Computed values

ordered Sb2Se1.5S1.5 (#26) by r2SCAN+D4 -> E_f -0.29 eV per atom
MnB4 (#71) by DFT (r2SCAN) -> E_f -0.22 eV per atom